Calculated properties

compound & space group & case & theory & remark & result \\
\hline
Sc2Ti2O7 & C2/m & (111) surface, ending in O over O and Sc & DFT (r2SCAN) & - & E_surf 1.0 J m⁻² \\
(010) calcium manganese diphosphate surface & #2 & terminated by 3 O, with Ca beneath, from the bulk band edges & hybrid DFT (HSE06) & - & ionization energy 7.5 eV \\
AgHfF5 & Immm & (010) surface, ending in F over AgHfF3 & DFT (r2SCAN) & - & filled surface-state level above Ev 0.12 eV; depth of empty surface states below the conduction band minimum 0.23 eV; isotropic surface stress f (tensile positive) 0.4 N/m \\
Cu₂AlBSe₄ & #82 & vanadium dopant on a Cu site, 2a site at (0, 0, 0) & r2SCAN with HSE06 band edges & - & free-to-bound emission linewidth at room temperature (hole capture in charge state 0) 0.24 eV \\
(110) CaAg₄ surface & #87 & Ag-terminated, with Ag and Ca beneath & DFT (r2SCAN) & - & E_surf 1.0 J m⁻² \\
HgBeTe₂ & #122 & antisite Te on the Hg sublattice & r2SCAN+rVV10 with HSE06 band edges & - & unpaired electron count at charge +2 0.00; unpaired electron count at charge +1 1; unpaired electron count at charge 0 0.00; unpaired electron count at charge -1 1; unpaired electron count at charge -2 0.00 \\
zircon-type scandium(III) phosphate & #141 & interstitial O & r2SCAN with HSE06 band edges & further charges may be stable & double donor level (1+/2+) above Ev 0.18 eV; double donor level (1+/2+) below Ec 6.52 eV; donor level (0/1+) above Ev 1.14 eV; donor level (0/1+) below Ec 5.56 eV; transition level (2−/0) above Ev 3.48 eV; transition level (2−/0) below Ec 3.21 eV \\
Ca4Ti3O10 & Pbca & (100) surface, ending in 3 O over 2 O & DFT (r2SCAN) & - & filled surface-state level above Ev 0.15 eV; isotropic surface stress f (tensile positive) 1.1 N/m \\
zircon-type calcium chromate(VI) & - & F dopant on an O site & r2SCAN with HSE06 band edges & - & ZPL position for hole capture by a center of charge 0 2.32 eV; Franck-Condon shift dFC for capture of a hole by a center of charge 0 0.86 eV; mean energy of the phonons coupled to hole capture by a centre of charge 0 80 meV; lower bound on the Huang–Rhys factor S for hole capture in charge state 0 10.7; classical barrier ΔEb for non-radiative hole capture in the 0 charge state 0.62 eV; emission peak energy for radiative hole capture in charge state 0 1.46 eV \\
Y₃Ga₀.₇₅Al₀.₂₅C & #221 & substitutionally disordered alloy & DFT (r2SCAN) & - & enthalpy of mixing -4.3 meV per atom; solid-solution interaction parameter W -0.116 eV per shared site; crystal density 4.90 g/cm3; unit-cell volume increase over the Vegard value -0.4 % \\
MgZn7O8 & P3m1 & (10-10) surface, ending in Zn2O2 over Zn2O2 and MgZnO2, from the bulk band edges & DFT (r2SCAN) & - & electron affinity χ 4.7 eV \\
Ag2BeGeSe4 & I-4 & - & DFT (r2SCAN) & - & enthalpy of formation -0.4 eV atom⁻¹ \\
(100) Mn₃Sn₂ surface & #62 & Sn-terminated, with MnSn beneath & DFT (r2SCAN) & - & E_surf 1.1 J m⁻² \\
m-hafnium(IV) oxide & - & La dopant on a Hf site neighboring a La dopant on a Hf site & DFT (r2SCAN) & - & complex binding energy (energy cost of separating the pair) for La_Hf¹⁻ + La_Hf¹⁻ → (La_Hf-La_Hf)²⁻ -0.05 eV \\
(111̄) m-lanthanum orthoniobate surface & - & O-terminated, with La beneath, from the bulk band edges & hybrid DFT (HSE06) & - & electron affinity χ 0.8 eV \\
(100) tellurium(IV) oxide surface & #2 & TeO-terminated, with O beneath & r2SCAN+rVV10 & - & depth of empty surface states below the conduction band minimum 0.21 eV; isotropic surface stress f (tensile positive) 0.2 N/m \\